Calculated properties

[r2SCAN with semicore states] amorphous Ga-Zn mixed oxide with a molar Ga-to-Zn ratio of 1:5, Zn atom (bonded to 4 O at 1.96 to 2.00 Å), undefected host, quenched structure no. 1 (remark: such values missed their lab check; a learned potential made the glass): zinc-67 quadrupolar coupling C_Q = 16.1 MHz
[LAK on r2SCAN geometries] InGaZnO4 in a low-density amorphous state at 5.53 g/cm³, Zn atom (bonded to 4 O; 2.54 Å from the defect) at interstitial H (charge +1; as a hydroxyl; nearest metals Zn at 2.5 Å, Ga at 2.5 Å, Zn at 2.5 Å, Ga at 2.7 Å and Zn at 3.0 Å) (remark: such values missed their lab check; a learned potential made the glass): zinc-67 quadrupolar coupling C_Q = 24.3 MHz
[LAK on r2SCAN geometries] amorphous In-Ga-Zn-O (In:Ga:Zn = 2:1:3), Zn atom (bonded to 4 O; to 5 O without the defect; 3.13 Å from the defect) at interstitial H (charge -1; as H on metal; nearest metals Ga at 1.6 Å, Ga at 2.0 Å, Zn at 2.6 Å, Zn at 3.1 Å and In at 3.3 Å) (remark: such values missed their lab check; a learned potential made the glass; usually not the lowest form at this charge): zinc-67 quadrupolar coupling C_Q = 48.6 MHz
[HSE06 on r2SCAN geometries] amorphous In-Ga-Zn oxide (In:Ga:Zn = 1:1:4), Zn atom (bonded to 4 O; 2.51 Å from the defect) at an O vacancy holding one H (charge -1; as H on metal; the missing O was bonded to 4 Zn; nearest metals Zn at 1.5 Å, Zn at 1.7 Å, In at 2.1 Å, Zn at 2.7 Å and Zn at 3.3 Å) (remark: such values missed their lab check; a learned potential made the glass; it may ionize in a larger cell; metals trap two of the electrons, and in HSE06 such forms are almost never as stable as charge +1): zinc-67 quadrupolar coupling C_Q = 22.2 MHz
[r2SCAN with semicore states] amorphous In-Ga-Zn-O (In:Ga:Zn = 3:1:2), Zn atom (bonded to 4 O at 1.91 to 2.05 Å), undefected host, quenched structure no. 7 (remark: such values missed their lab check; a learned potential made the glass): zinc-67 quadrupolar coupling C_Q = 33.9 MHz
[r2SCAN] amorphous In-Ga-Zn-O (In:Ga:Zn = 5:1:3), Zn atom (bonded to 4 O at 1.91 to 2.02 Å), undefected host, quenched structure no. 1 (remark: such values missed their lab check; a learned potential made the glass): zinc-67 quadrupolar coupling C_Q = 23.7 MHz, EFG asymmetry parameter η = 0.83
[r2SCAN] amorphous In-Zn mixed oxide with a molar In-to-Zn ratio of 1:1, Zn atom (bonded to 4 O at 1.93 to 2.05 Å), undefected host, quenched structure no. 1 (remark: such values missed their lab check; a learned potential made the glass): zinc-67 quadrupolar coupling C_Q = 22.4 MHz, EFG asymmetry parameter η = 0.67
[r2SCAN] amorphous Ga-Zn oxide (Ga:Zn = 2:1), Zn atom (bonded to 5 O; 2.85 Å from the defect) at interstitial H (charge +1; as a hydroxyl; nearest metals Ga at 2.4 Å, Ga at 2.5 Å, Zn at 2.8 Å, Zn at 2.9 Å and Zn at 3.3 Å) (remark: such values missed their lab check; a learned potential made the glass; includes a lasting rearrangement of the glass): zinc-67 quadrupolar coupling C_Q = 18.0 MHz, EFG asymmetry parameter η = 0.30